Crystal  Case  Functional  Remark  Result
bare GaN(10-10)  surface N atom (bonded to 4 Ga; 0.9 Å below the surface's top heavy atom; one of 6 alike)  PBEsol ΔSCF on r2SCAN+rVV10 geometries  its lab check passed, but had no case like this  N 1s CEBE (vs. vacuum, calibrated to one measured line) 402.48 eV; N 1s core-level shift with respect to the substrate line 0.40 eV
α-cristobalite SiO2(101) with 4.9 single silanols per nm²  N atom (in C4H14N3Sn; bonded to 2 C and Sn; one of 2 alike) of the adsorbed product of the step O-Sn(NMe2)3* + NH3 → O-Sn(NH2)(NMe2)2* + HNMe2 (earlier: Sn(NMe2)4 binds at O-H and loses NMe2 as HNMe2), coverage 0.61 per nm²  PBEsol ΔSCF on r2SCAN+rVV10 geometries  its lab check passed, but had no case like this; the product may have lower forms  nitrogen 1s ionisation energy referred to the adsorbate-free surface's vacuum level after calibration against a single measured line 404.28 eV
β-Si3N4(0001) with 6.0 NH2 and 6.0 NH per nm²  surface N atom (bonded to 2 H and Si, and to Al of the adsorbate; donating an H bond to N; level with the adsorbate-free surface's top heavy atom) beside intact adsorbed AlMe2(OiPr), coverage 0.67 per nm²  HSE06 ΔSCF on r2SCAN+rVV10 geometries  its lab check passed, but had no case like this  nitrogen 1s ionisation energy referred to the adsorbate-free surface's vacuum level after calibration against a single measured line 402.93 eV; N 1s core-level shift with respect to the substrate line 2.49 eV
hydroxylated hexagonal La2O3(0001), with 10.0 OH per nm²  N atom (in C9H17N2Zr; bonded to 2 C and Zr; accepting an H bond from O; one of 2 alike) of the adsorbed product of the step O-H* + ZrCp(NMe2)3 → O-Zr(C5H5)(NMe2)2* + HNMe2, coverage 0.83 per nm²  HSE06 ΔSCF on r2SCAN+rVV10 geometries  its lab check passed, but had no case like this; one of several forms of this termination; the surface is metastable, as it has a lower form; the product may have lower forms; a little less sure, as it converged slowly  nitrogen 1s ionisation energy referred to the adsorbate-free surface's vacuum level after calibration against a single measured line 401.11 eV
nitrided SiO₂/4H-SiC(112̄0)  N atom (bonded to 3 Si at 1.70 to 1.81 Å; 1.7 Å from the defect's centre; 0.9 Å into the 4H-SiC from the interface) at a Si dangling bond (backed by two C and one N) (charge +1; 0.9 Å into the 4H-SiC from the interface) in a stack  r2SCAN ΔSCF on HSE06 geometries  atoms' shifts narrowly missed their lab check; one small model of the interface  N 1s binding energy relative to the 4H-SiC valence band maximum, calibrated to one measured line 397.40 eV
bare TiN(100)  surface N atom (bonded to 5 Ti, and to Hf of the adsorbate; 0.1 Å above the adsorbate-free surface's top heavy atom) beside intact adsorbed HfCl4, coverage 0.86 per nm²  RPBE ΔSCF on r2SCAN+rVV10 geometries  its lab check passed, but had no case like this  N 1s core-level binding energy (CLBE, Fermi-level reference, aligned to one measured peak) 397.70 eV; N 1s core-level shift with respect to the substrate line 0.48 eV
hydroxylated wurtzite ZnO(0001), with 5.6 bridging OH per nm²  N atom (in C6H18N3Sn; bonded to 2 C and Sn, and to Zn of the surface; one of 2 alike) of the adsorbed product of the step O-H* + Sn(NMe2)4 → O-Sn(NMe2)3* + HNMe2, coverage 0.92 per nm²  PBEsol ΔSCF on r2SCAN+rVV10 geometries  its lab check passed, but had no case like this; the slab has an unscreened polarization field; the slab's own field lowers the top's lines by roughly 0.2 eV against the substrate's; the product may have lower forms  nitrogen 1s ionisation energy referred to the adsorbate-free surface's vacuum level after calibration against a single measured line 401.32 eV
AlN(0001) with its top Al layer fully capped by NH₂ and NH₃ in a 3:1 ratio  surface N atom (bonded to 2 H, and to Si of the adsorbate; donating an H bond to N; 2.8 Å above the adsorbate-free surface's top heavy atom) beside reacted Si2Cl6 (split into Cl5H2NSi2 (with NH2 from the slab, with no bond to the surface) and Cl (on Al)), adsorbate coverage of 1.00 per nm²  HSE06 ΔSCF on r2SCAN+rVV10 geometries  its lab check passed, but had no case like this; the slab has an unscreened polarization field; the slab's own field lowers the top's lines by roughly 0.55 eV against the substrate's; other products may be lower  nitrogen 1s ionisation energy referred to the adsorbate-free surface's vacuum level after calibration against a single measured line 402.77 eV; N 1s core-level shift with respect to the substrate line 2.01 eV
HfO₂(1̄11) (monoclinic, hydroxylated, 2.3 terminal OH nm⁻² + 2.3 bridging OH nm⁻²)  N atom (bonded to 2 C and Hf; one of 2 alike) of intact adsorbed Hf(NMe2)4, adsorbate coverage of 0.76 per nm²  HSE06 ΔSCF on r2SCAN+rVV10 geometries  its lab check passed, but had no case like this; at best metastable, as a reacted form is lower  nitrogen 1s ionisation energy referred to the adsorbate-free surface's vacuum level after calibration against a single measured line 402.64 eV
amorphous SiO₂ layer between (001)-oriented TiN electrodes with an additional 1.7 oxygen atoms per square nanometre  N atom (bonded to 1 Si at 1.71 Å and 5 Ti at 2.19 to 2.68 Å; 0.5 Å outside the electrode's outer plane) in a stack  PBEsol ΔSCF on r2SCAN geometries  atoms' shifts narrowly missed their lab check; one small model of the interface  N 1s core-electron binding energy (CEBE) from the Fermi level, with one-line calibration to experiment 397.49 eV; shift in N 1s binding energy from its average over the electrode's interior nitrogen atoms 0.05 eV; initial-state ΔBE(N 1s) vs. mean line in the electrode interior -0.26 eV; final-state term of ΔEB(N 1s) relative to the mean EB in the electrode interior 0.31 eV
CoSi₂(111) without adsorbates, its outer trilayer consisting of one Co plane between two Si planes  N atom (bonded to H and 2 C, and to Si of the surface) of intact adsorbed HNMe2, adsorbate coverage of 0.91 per nm²  RPBE ΔSCF on r2SCAN+rVV10 geometries  its lab check passed, but had no case like this  N 1s core-level binding energy (CLBE, Fermi-level reference, aligned to one measured peak) 400.77 eV
uncovered (111) face of iridium  N atom (in C6H18N3Si; bonded to 2 C and Si, and to Ir of the surface; one of 2 alike) of reacted SiH(NMe2)3 (split into C6H18N3Si (on Ir) and H (on Ir)), adsorbate coverage of 0.98 per nm²  PBEsol ΔSCF on r2SCAN+rVV10 geometries  its lab check passed, but had no case like this; other products may be lower  N 1s core-level binding energy (CLBE, Fermi-level reference, aligned to one measured peak) 399.27 eV
bare amorphous InGaZnO₄ substrate  N atom (bonded to 2 C and Zr, and to Ga of the surface) of intact adsorbed Zr(NMe2)4, adsorbate coverage of 0.86 per nm²  PBEsol ΔSCF on r2SCAN+rVV10 geometries  its lab check passed, but had no case like this; one small patch, and a learned potential made the glass; partly dissociated, with a bond stretched by over 18%  nitrogen 1s ionisation energy referred to the adsorbate-free surface's vacuum level after calibration against a single measured line 404.12 eV
clean (001) face of TiSi₂ in the C54 structure  N atom (bonded to 2 C and Hf, and to Ti of the surface; one of 2 alike) of intact adsorbed HfCp(NMe2)3, adsorbate coverage of 0.64 per nm²  PBEsol ΔSCF on r2SCAN+rVV10 geometries  its lab check passed, but had no case like this; the thin slab distorts; the surface is metastable, as it has a lower form; partly dissociated, with a bond stretched by over 18%  N 1s core-level binding energy (CLBE, Fermi-level reference, aligned to one measured peak) 398.62 eV
bare α-Al2O3(0001)  N atom (bonded to 2 C and Zr) of intact adsorbed ZrCp(NMe2)3, coverage 0.73 per nm²  PBEsol ΔSCF on r2SCAN+rVV10 geometries  its lab check passed, but had no case like this; partly dissociated, with a bond stretched by over 18%; at best metastable, as a reacted form is lower  nitrogen 1s ionisation energy referred to the adsorbate-free surface's vacuum level after calibration against a single measured line 403.07 eV
gaseous nitrogen trifluoride (NF3)  N atom (bonded to 3 F), isolated molecular species  r2SCAN ΔSCF on r2SCAN+rVV10 geometries  -  N 1s CEBE (vs. vacuum, calibrated to one measured line) 414.21 eV; N 1s BE shift from N with 3 bonded H neighbors in NH₃ vapor 8.69 eV; initial-state contribution to the N 1s core-level shift relative to N bonded to 3 H in gas-phase NH₃ 8.69 eV; core-hole screening part of the N 1s CLS relative to N coordinated to 3 H in an isolated NH₃ molecule 0.00 eV
uncovered (110) face of molybdenum  N atom (in C6H18N3Ti; bonded to 2 C and Ti, and to Mo of the surface; one of 2 alike) of the adsorbed product of the step Ti(NMe2)4 → Ti(NMe2)3* + NMe2*, adsorbate coverage of 0.89 per nm²  PBEsol ΔSCF on r2SCAN+rVV10 geometries  its lab check passed, but had no case like this; the product may have lower forms  N 1s core-level binding energy (CLBE, Fermi-level reference, aligned to one measured peak) 398.70 eV
m-HfO₂(010) with TiN(001) top and bottom electrodes and 3.7 additional O atoms per nm²  N atom (bonded to 5 Ti at 2.03 to 2.22 Å; in the electrode's outer plane) in a stack  LAK ΔSCF on r2SCAN geometries  atoms' shifts narrowly missed their lab check; one small model of the interface  N 1s core-electron binding energy (CEBE) from the Fermi level, with one-line calibration to experiment 396.43 eV; shift in N 1s binding energy from its average over the electrode's interior nitrogen atoms -0.66 eV
Ru(0001), with a quarter layer of O in hcp hollows (2×2)  N atom (bonded to 2 C and Si) of intact adsorbed SiH3(NiPr2), coverage 0.99 per nm²  PBEsol ΔSCF on r2SCAN+rVV10 geometries  its lab check passed, but had no case like this; at best metastable, as a reacted form is lower; the hole is probably overscreened in this small cell  N 1s core-level binding energy (CLBE, Fermi-level reference, aligned to one measured peak) 398.14 eV
clean Si(100)-p(2×2) with buckled dimers  N atom (in C9H24HfN3; bonded to 2 C and Hf, and to Si of the surface) of the adsorbed product of the step Hf(NEtMe)4 → Hf(NEtMe)3* + NEtMe*, adsorbate coverage of 0.85 per nm²  PBEsol ΔSCF on r2SCAN+rVV10 geometries  its lab check passed, but had no case like this; the product may have lower forms  nitrogen 1s ionisation energy referred to the adsorbate-free surface's vacuum level after calibration against a single measured line 404.45 eV
uncovered (111) face of aluminum  N atom (bonded to 3 H, and to Al of the surface) of intact adsorbed NH3, adsorbate coverage of 0.91 per nm²  PBEsol ΔSCF on r2SCAN+rVV10 geometries  its lab check passed, but had no case like this  N 1s core-level binding energy (CLBE, Fermi-level reference, aligned to one measured peak) 400.70 eV
clean RuAl(110) surface  N atom (bonded to 2 C and Sn, and to Ru of the surface; one of 2 alike) of intact adsorbed Sn(NMe2)4, adsorbate coverage of 1.00 per nm²  r2SCAN ΔSCF on r2SCAN+rVV10 geometries  its lab check passed, but had no case like this; partly dissociated, with a bond stretched by over 18%; at best metastable, as a reacted form is lower  N 1s core-level binding energy (CLBE, Fermi-level reference, aligned to one measured peak) 397.77 eV